aqueous [Mn(C2H5NO2)(OH)(H2O)4]²⁺, octahedral, quintet, ligand bound by 1 carboxyl O, protonated at amine N; ligand, in any protonation state: glycinate by ωB97M-V/SMD//B3LYP-D4 with no outer waters → IAO charge on Mn 1.70 e, q_IAO(glycinate) 0.35 e, average H2O ligand charge (IAO) 0.11 e, intrinsic atomic orbital (IAO) charge of the hydroxo ligand -0.47 e, most positive IAO partial charge among the hydrogen atoms 0.443 e, spin population on Mn 3.87